SOGGA11 gives substitutional Cl on the O site (site 2 of 2) in TiSn₂O₆ (P4₂/mnm) (on 1 of 24 sublattice sites) (remark: doubtful) a net spin magnetisation per cell of 0.469 μ_B and a maximum local spin moment of 0.279 μ_B. GGA-PBEsol gives substitutional H on the O site (site 1 of 3) in langasite-type Ba₃Ga₃Si₂NbO₁₄ (7.14% H-doped) (remark: doubtful) a net spin magnetisation per cell of 0.500 μ_B and a maximum local spin moment of 0.250 μ_B. LDA predicts that substitutional Co on the Si site in sinoite (disilicon dinitride oxide) (on 1 of 16 sublattice sites) has a net spin magnetisation per cell of 4.995 μ_B and a maximum local spin moment of 2.865 μ_B. r²SCAN gives substitutional Ag on the Ga site in zincblende gallium antimonide (F4̄3m) (3.7% Ag-doped) (remark: doubtful: the moment doesn't fit the electron count, so bands are partly filled on this k-mesh) a net spin magnetisation per cell of 0.750 μ_B and a maximum local spin moment of 0.059 μ_B. r²SCAN gives substitutional Cr on the Fe site in Ba₃Fe₂SnO₉ (P4/mmm) (on 1 of 4 sublattice sites) a net spin magnetisation per cell of 14 μ_B. BEEF-vdW gives a neutral As interstitial in CaMg2PAs (P3m1) (30-atom cell) a net spin magnetisation per cell of 0.999 μ_B and a maximum local spin moment of 0.186 μ_B. r²SCAN predicts that Mn substituting for Cu in MgCu2SiS4 (Pmn21) (1 in 8) has a net spin magnetisation per cell of 4 μ_B and a maximum local spin moment of 3.656 μ_B. LMBJ gives a neutral Al interstitial in Y4Al4O11 (Pm) (38-atom cell) a net spin magnetisation per cell of 1 μ_B and a maximum local spin moment of 0.210 μ_B. GGA-PBEsol gives a neutral Rb vacancy in Rb₂PdF₃Cl (Amm2) (supercell of 28 atoms) a net spin magnetisation per cell of 1 μ_B and a maximum local spin moment of 0.154 μ_B. r²SCAN gives a neutral N vacancy in KH2N (P21212) (32-atom cell) a net spin magnetisation per cell of 0.969 μ_B and a maximum local spin moment of 0.022 μ_B. r²SCAN predicts that a neutral Si vacancy in SnGeSi₂O₈ (P4̄) (supercell of 48 atoms) has a net spin magnetisation per cell of 4 μ_B and a maximum local spin moment of 0.948 μ_B. r2SCAN+D3(BJ) gives As substituting for Ge in LiNbO3-type ZnGeO3 (R3c) (1 in 8) a net spin magnetisation per cell of 0.926 μ_B and a maximum local spin moment of 0.196 μ_B. HSE gives substitutional Al on the Cd site in K₂CdSn (Cmcm) (on 1 of 8 sublattice sites) (remark: doubtful) a net spin magnetisation per cell of 1 μ_B. GGA-PBEsol gives substitutional N on the Si site (site 2 of 4) in SnSi₂ (P2/m) (on 1 of 16 sublattice sites) (remark: doubtful: the moment doesn't fit the electron count, so bands are partly filled on this k-mesh) a net spin magnetisation per cell of 0.630 μ_B and a maximum local spin moment of 0.135 μ_B. GGA-PBEsol predicts that Ge substituting for Al (site 1 of 2) in In2Ga3Al2P7 (R3m) (16.7% Ge) (remark: doubtful) has a net spin magnetisation per cell of 0.250 μ_B and a maximum local spin moment of 0.037 μ_B. vdW-DF-C09 gives a neutral As vacancy in SrAs (Immm) (supercell of 32 atoms) (remark: doubtful) a net spin magnetisation per cell of 0.495 μ_B and a maximum local spin moment of 0.085 μ_B.